Calculated properties

| formula | symmetry | system | theory | distance from the O atom to its nearest neighbour, Se (charge +1) [Å] | distance from the O atom to its nearest neighbour, Se (charge 0) [Å] | distance from the O atom to its nearest neighbour, Mg (charge -2) [Å] |
|---|---|---|---|---|---|---|
| ordered Mg0.5Zn0.5Se | P-4m2 | O_i, ordered alloy | HSE06 | 1.76 | 1.83 | 1.96 |